DFT results

Li₂TaNbO₆ [R3], ordered, space group R3, 77% unlike pairs
functional: HSE06@PBE
calculated band gap: 5.05 eV

Ba₂HfZrO₆ [P4/mmm]
functional: HSE06@PBE
calculated band gap: 5.10 eV

Li₄PCl [R-3m], (0001) plane strained biaxially by -4.5%
functional: HSE06@PBE
calculated band gap: 1.36 eV

W3SnS4Te4 [P3m1]
functional: r2SCAN+D3(BJ)
calculated band gap: 0.00 eV